First-principles data

Task: estimate the r2SCAN+rVV10 result for a surface Cu atom (bonded to 9 Cu, and to C of the adsorbate; 0.2 Å above the adsorbate-free surface's top heavy atom; one of 2 alike) beside intact adsorbed RuCpEt(CO)2 on adsorbate-free Cu(111) (surface concentration Γ = 1.14 nm⁻²).
Answer: smallest bonded Cu–Cu distance 2.53 Å, maximum Cu–Cu bond length 2.60 Å and interatomic distance of the Cu-C bond (substrate to adsorbate) 2.00 Å